Computed values

surface reaction cyclo[C(CF₃)CHC(CF₃)OSiHO](ads) → SiHOC(CF₃)(CHC(CF₃)(O))(ads) on Ir(111) by rev-vdW-DF2 => Si-O distance in the transition state (breaking bond) 2.45 Å, magnitude of the transition state's imaginary frequency (rigid slab) 40 cm-1, net Bader charge on the adsorbate in the transition state 0.16 e, zero-point correction to the forward barrier -0.04 eV